Compound	System	Functional	Distance between the Rh and Cl atoms whose bond is broken in the reaction [Å]	Rh-Cl Mayer bond order (bond broken by the reaction)	Distance between the Si and I atoms whose bond is broken in the reaction [Å]	Si-I Mayer bond order (bond broken by the reaction)	Rh-I bond distance (bond that forms during the reaction) [Å]	Mayer bond index of the Rh-I bond that the reaction creates
the product complex of the gas-phase ligand exchange RhCl(PF3)2 + SiH2I2 → RhI(PF3)2 + SiH2ClI	singlet	ωB97X-D3(BJ)	3.65	0.00	3.34	0.09	2.58	0.91